DFT results

MoW2TaS8 (P1, #1), neutral S-on-W antisite defect (site 1 of 2), 24-atom cell, from the pure elements by optPBE-vdW (remark: doubtful: it includes the strain energy of another functional's geometry) => energy of formation 4.67 eV
CoLaSrH6 (F-43m, #216), neutral Co vacancy, 36-atom cell by DFT-PBEsol => average displacement of first-nearest-neighbor atoms away from the defect site 0.246 Å, displacement d_max of the most displaced host atom 0.246 Å